First-principles data

cubic Ti3GaC (space group Pm-3m)
functional: r2SCAN
density: 5.250 g/cm³
mean distance to the nearest neighbour: 2.245 Å
lattice constant a: 4.146 Å
mean distance from the Ga site to its 12 nearest neighbours: 2.932 Å

Rb2WBr6 (space group Fm-3m), on the lattice of Rb2UBr6
functional: r2SCAN
density of states within about 0.2 eV of the Fermi level: 1.459 states/eV per atom

CaYPd4Si2P2 (space group P4mm)
functional: SG4
density of states within about 0.2 eV of the Fermi level: 0.400 states/eV per atom

orthorhombic Ti2Pd2GeSi (space group Pmc21)
functional: r2SCAN
volume: 15.1 Å³ per atom